First-principles data

| Formula | Space group | Case | Theory | Remark | Result |
|---|---|---|---|---|---|
| cobalt aluminide | Pm-3m, No. 221 | C trapped at a vacancy of Al, C coordinated by 4 Co and 1 Al, vacancy formation energy included, C referenced to diamond and removed Al to elemental Al | RPBE on rescaled r2SCAN geometries | not checked against measurements; run without spin, though r2SCAN would give the crystal moments | solution energy (without zero-point energy) 4.03 eV |
| amorphous indium gallium zinc oxide with an atomic ratio of In:Ga:Zn = 5:1:6 | - | O atom (bonded to 3 Zn; 2.81 Å from the defect) at an O vacancy holding one H (charge -1; as H on metal; the missing O was bonded to 2 In and 2 Zn; nearest metals Zn at 2.0 Å, Zn at 2.1 Å, In at 2.1 Å, In at 2.3 Å and In at 3.7 Å) | r2SCAN | not checked against measurements; a learned potential made the glass; metals trap two of the electrons, and in HSE06 such forms are almost never as stable as charge +1; includes a lasting rearrangement of the glass; without the cell's charged background, about 0.2 eV higher per unit of positive charge; with the core hole its sign may differ | initial-state O 1s binding-energy shift (relative to its element's mean in the defect-free film) -0.38 eV; initial-state O 1s binding-energy shift (relative to the same atom without the defect) 0.34 eV |